## Al7 Au1 Sr2 [P-4m2, tetragonal]
OFR2 results
enthalpy of formation: -0.37 eV atom⁻¹

## TiSi3C4 [Pmm2], -0.5% biaxial strain in the (001) plane
r2SCAN results
E_strain: 0.617 meV atom⁻¹
average in-plane stress (σxx + σyy)/2 (tensile > 0): -1.807 GPa

## Fe1 La1 O6 Sr2 [Fm-3m, cubic]
PBEsol results
remark: not the ground state
elastic stiffness constant C11: 266.9 GPa
elastic stiffness constant C12: 75.65 GPa
elastic stiffness constant C44: -29.21 GPa
maximum site-projected spin moment: 2.341 μB

## Pt3Cu [Cmmm]
rSCAN results
enthalpy of formation: -0.14 eV atom⁻¹

## In2SbS [P4/mmm]
PET-OMAD-S (machine-learned potential) results
modulus of rigidity (Hill average): 28.27 GPa
aggregate Young's modulus Y (VRH): 73.17 GPa
elastic stiffness constant C11: 93.80 GPa
elastic stiffness constant C12: 57.13 GPa
elastic stiffness constant C13: 25.58 GPa
elastic stiffness constant C33: 129.3 GPa

## C1 Si1 Y3 [Pm-3m, cubic]
PBEsol results
mean atomic volume: 21.4 A^3/atom

## Cu1 Fe2 Pd3 [P4/mmm, tetragonal]
HSE06 results
mean atomic volume: 14.2 A^3/atom

## stannite-type Cu2CoSnSe4
sX-LDA results
maximum site-projected spin moment: 2.724 μB

## Ga1 V1 [Cmcm, orthorhombic]
HSE06 results
frequency of the lowest Γ-point optical mode (negative values denote imaginary frequencies): -90.62 cm-1

## C4 Mo1 Nb1 Ti6 [R3m, rhombohedral]
SOGGA results
electronic DOS in a window of about ±0.4 eV centered on the Fermi energy: 0.719 states/eV per atom

## C1 N2 Nb2 Ti1 [I4mm, tetragonal]
r2SCAN results
electronic DOS in a window of about ±0.2 eV centered on the Fermi energy: 0.365 states/eV per atom
orientationally averaged unscreened plasma frequency: 7.159 eV
in-plane Drude plasma frequency: 8.540 eV
Drude plasma energy ħω_p along the c axis: 2.813 eV
bulk resistivity × MFP, directional mean: 7.478 10⁻¹⁶ Ω m²
(ρλ)_ab: 5.400 10⁻¹⁶ Ω m²

## Rb2K2OBr2 [I4/mmm]
BLYP+D3 results
enthalpy of formation: -2.01 eV atom⁻¹